Task: estimate the PBEsol result for La2YAlO6 (space group P4/mmm).
Answer: average electron effective mass 0.64 mₑ

Q: What does WC give for YInAl2N4 (space group C2/m)?
A: The average electron effective mass is 0.50 mₑ.

Task: estimate the revPBE result for WMoO₆ (space group P4cc, no. 103) (under biaxial strain of +2% in the (110) plane, other dimensions fixed).
Answer: average electron effective mass 0.23 mₑ

Q: What does PBE give for ZnSnBr₆ (space group R3̄, no. 148)?
A: The average electron effective mass is 0.28 mₑ.